Simulation summary

PBEsol predicts that wurtzite AlN with In on 8.33% of the cation sites, with the dopants confined to every second basal plane (stress-free, Al44In4N48 cell) (remark: the same calculation in r2SCAN+rVV10 missed its lab check) has an electromechanical coupling kt² of 6.6 %.

r2SCAN gives wurtzite-type Al0.75Sc0.25N with lanthanum substituted on 8.33% of the cation sites (zero pressure, one Al32Sc12La4N48 SQS) (remark: the same calculation in r2SCAN+rVV10 missed its lab check) an electromechanical coupling kt² of 13.7 %.

LDA predicts that wurtzite GaN with Gd on 8.33% of the cation sites ((0001) film at +3% biaxial strain, one quasi-random Ga44Gd4N48 cell) (remark: not checked against measurements) has an electromechanical coupling kt² of 6.7 %.

LDA predicts that layer-ordered wurtzite AlN with B on 16.7% of cation sites, all in every second (0001) cation layer (fully relaxed Al40B8N48 supercell) (remark: the same calculation in r2SCAN+rVV10 missed its lab check) has an electromechanical coupling kt² of 7.6 %.

PBEsol gives (Sr, Hf)-codoped w-GaN with Sr on 25% and Hf on 25% of cation sites (zero pressure, one Ga24Sr12Hf12N48 SQS) (remark: not checked against measurements) an electromechanical coupling kt² of 10.8 %.

r2SCAN gives wurtzite AlN with Zn on 16.7% of the cation sites and Hf on 16.7% of the cation sites ((0001) film at -3% biaxial strain, one quasi-random Al32Zn8Hf8N48 cell) (remark: the same calculation in r2SCAN+rVV10 missed its lab check) an electromechanical coupling kt² of 4.7 %.

PBEsol predicts that wurtzite AlN with Mg on 4.17% of the cation sites and Sn on 4.17% of the cation sites (stress-free, one quasi-random Al44Mg2Sn2N48 cell) (remark: the same calculation in r2SCAN+rVV10 missed its lab check) has an electromechanical coupling kt² of 7.9 %.

LDA predicts that wurtzite-type GaN with scandium substituted on 16.7% of the cation sites (zero pressure, one Ga40Sc8N48 SQS) (remark: not checked against measurements) has an electromechanical coupling kt² of 4.5 %.

r2SCAN predicts that wurtzite AlN with Sr on 8.33% of the cation sites and Si on 8.33% of the cation sites (stress-free, one quasi-random Al40Sr4Si4N48 cell) (remark: the same calculation in r2SCAN+rVV10 missed its lab check) has an electromechanical coupling kt² of 4.3 %.

r2SCAN gives (Na, In)-codoped w-ZnO with Na on 4.17% and In on 4.17% of cation sites (zero pressure, one Zn44Na2In2O48 SQS) (remark: not checked against measurements) an electromechanical coupling kt² of 9.5 %.

HSE06 predicts that (Mg, Ti)-codoped w-Al0.67Sc0.33N with Mg on 4.17% and Ti on 4.17% of cation sites (zero pressure, one Al28Sc16Ti2Mg2N48 SQS) (remark: the same calculation in r2SCAN+rVV10 missed its lab check) has an electromechanical coupling kt² of 24.4 %.

HSE06 predicts that wurtzite-type ZnO with cadmium substituted on 8.33% of the cation sites (zero pressure, one Zn44Cd4O48 SQS) (remark: not checked against measurements) has an electromechanical coupling kt² of 7.7 %.

r2SCAN+rVV10 gives wurtzite AlN with La on 8.33% of the cation sites, with the dopants filling whole columns along c (stress-free, Al44La4N48 cell) (remark: this method missed its lab check) an electromechanical coupling kt² of 2.9 %.

PBEsol gives wurtzite GaN with Sr on 16.7% of the cation sites and Ge on 16.7% of the cation sites (stress-free, one quasi-random Ga32Sr8Ge8N48 cell) (remark: not checked against measurements; linear only in small fields; linear only in small strains; functionals disagree widely) an electromechanical coupling kt² of 0.1 %.

LDA predicts that wurtzite-type Al0.67Sc0.33N with boron substituted on 8.33% of the cation sites (film orientation (0001), -3% biaxial strain, Al28Sc16B4N48 simulation cell, one quasi-random structure) (remark: the same calculation in r2SCAN+rVV10 missed its lab check) has an electromechanical coupling kt² of 6.6 %.

LDA predicts that (Mg, Ge)-codoped w-AlN with Mg on 4.17% and Ge on 4.17% of cation sites (zero pressure, one Al44Mg2Ge2N48 SQS) (remark: the same calculation in r2SCAN+rVV10 missed its lab check) has an electromechanical coupling kt² of 7.8 %.